DFT results

| Crystal | Symmetry | System | Theory | Q_Bader(Li), q = 0 [e] | Q_Bader(Li), q = -2 [e] |
|---|---|---|---|---|---|
| alpha-arsenic(III) telluride | C2/m | Li atom occupying an As lattice site (Li_As), 4i site, CN = 3 (Te), mean d = 2.67 Å | r2SCAN+rVV10 | 0.90 | 0.88 |